DFT results

We ran r2SCAN+rVV10 on the etch step (*Ge)SiH2F → *GeH + SiHF(g) (SiHF leaving) on Ge(111) with a monolayer of H (one on each outermost Ge atom) (in-plane cell area of 1.25 nm²) and found that its zero-point correction to the reaction energy (to the separated products) is -0.13 eV.